First-principles data

A surface Ir atom (bonded to 9 Ir, and to F of the adsorbate; level with the adsorbate-free surface's top heavy atom; one of 3 alike) beside intact adsorbed MoF6 on pristine Ir(111) (coverage 0.98 × 10¹⁴ cm⁻²) was studied in r²SCAN on r²SCAN+rVV10 geometries (remark: partly dissociated, with a bond stretched by over 18%), where its Bader atomic charge q(Ir) in the electronic ground state equals 0.21 e, its QTAIM charge of Ir in the presence of the core hole, including the hole's charge equals 0.04 e and its initial-state ΔBE(Ir 4f7/2) range across like atoms (max − min) equals 0.09 eV.